Computed values

CuSe in P4/nmm, tetragonal, -0.75% axial strain in the [100] direction
functional: DFT-LDA
calculated energy band gap: 0.00 eV

NaSr2SiI in P4mm, tetragonal
functional: HSEsol
calculated energy band gap: 0.22 eV

Hg4Zn4S7Se in P3m1, trigonal
functional: HSE06@PBE
calculated energy band gap: 1.01 eV

In2TeS in Ima2, orthorhombic
functional: mBJ
calculated energy band gap: 0.44 eV